Computed values

Within r²SCAN, Bi4ThAc3 in R-3m, no. 166 is found to have a twice the first moment of the Eliashberg function α²F(ω) of 21 meV² and a logarithmic average phonon frequency ω_log in r2SCAN of 9.3 meV.

Within r²SCAN, WBO4 in Amm2 is found to have a bulk modulus B0 of 190 GPa.